Simulation summary

We ran PET-OMat-S (machine-learned potential) on Sc3YO6 (R3, #146) ((11-20)-plane biaxial strain: +4.5%) and found that its strain energy is 35.94 meV atom⁻¹ and its average of the two in-plane principal stresses (tension taken as positive) is 9.437 GPa.